Computed values

Pb$_2$TiOF$_6$ (C2/m, no. 12), (20$\bar{1}$) facet | r²SCAN | γ$_{surf}$ 0.5 J/m²
InAs$_3$O$_9$ (P$\bar{1}$, no. 2), (011) facet | r²SCAN (remark: perhaps lowered by a distortion) | γ$_{surf}$ 0.6 J/m²
RhAl2 (I4/mmm), (110) surface | r²SCAN | γ$_{surf}$ 1.2 J/m²
HfTaSi (Pnma, no. 62), (102) facet | r²SCAN | γ$_{surf}$ 2.6 J/m²
ordered Hf$_{0.25}$Zr$_{0.75}$O$_2$ (P$\bar{1}$, no. 2), (1$\bar{1}$2) facet | r²SCAN | γ$_{surf}$ 1.4 J/m²
Ca2CoTaO6 (P21/c, No. 14), (10-1) facet, no spin | r²SCAN | γ$_{surf}$ 1.7 J/m²
η-Fe$_5$Si$_3$, (0001) facet | r²SCAN | γ$_{surf}$ 1.8 J/m²
copper germanate (P2$_1$/c, no. 14), (10$\bar{2}$) facet | r2SCAN+U | γ$_{surf}$ 0.7 J/m²
Cu$_7$Au$_5$ (C2/m, no. 12), (40$\bar{1}$) facet | r²SCAN | γ$_{surf}$ 1.2 J/m²
Ta$_3$InC$_2$S$_2$ (P6$_3$/mmc, no. 194), (0001) facet | r²SCAN (remark: perhaps lowered by a distortion) | γ$_{surf}$ 0.3 J/m²
Mg$_{15}$BeO$_{16}$ (Cm, no. 8), (010) facet | r²SCAN | γ$_{surf}$ 1.7 J/m²
Mn$_{13}$Ge$_2$I$_{24}$ (P$\bar{1}$, no. 2), (001) facet | r2SCAN+U+rVV10 | γ$_{surf}$ 0.1 J/m²
Th$_2$NiN (Cmcm, no. 63), (130) facet, non-spin-polarized | LDA | γ$_{surf}$ 1.3 J/m²
CuMgSi$_2$O$_6$ (P2$_1$/c, no. 14), (110) facet | r²SCAN | γ$_{surf}$ 0.9 J/m²
HgSb$_2$O$_6$ (P$\bar{3}$1m, no. 162), (0001) facet | r²SCAN | γ$_{surf}$ 0.6 J/m²
yttrium oxycarbonate (C2/c, no. 15), (110) facet | r²SCAN | γ$_{surf}$ 1.1 J/m²
Ba$_9$Hf$_7$O$_{21}$ (P4/mmm, no. 123), (001) facet | r²SCAN | γ$_{surf}$ 0.5 J/m²
Y$_{11}$AgNb$_3$ReO$_{28}$ (P1, no. 1), (010) facet | r²SCAN | γ$_{surf}$ 1.0 J/m²
Zn$_8$FeGa$_3$O$_9$N$_3$ (P1, no. 1), (100) facet | r²SCAN | γ$_{surf}$ 1.1 J/m²
Ag$_2$CdSnTe$_3$S (Cm, no. 8), (130) facet | r2SCAN+rVV10 | γ$_{surf}$ 0.4 J/m²
AcSi2 (P6/mmm), (10-11) surface | PBEsol | γ$_{surf}$ 0.8 J/m²
Sr$_{16}$Bi$_8$Sc$_6$InRhO$_{48}$ (P$\bar{1}$, no. 2), (110) facet | r²SCAN (remark: may be polar) | γ$_{surf}$ 1.2 J/m²
Pd$_4$Hg$_5$Sb (Cmmm, no. 65), (010) facet | r²SCAN | γ$_{surf}$ 0.5 J/m²
nitratine (NaNO3) (R-3c), (10-17) surface | r2SCAN+rVV10 | γ$_{surf}$ 0.4 J/m²